## Cd3NpO6 (R-3, No. 148)
r2SCAN results
electron mass (in the ab plane): 29 m_e
electron mass (along c): 19 m_e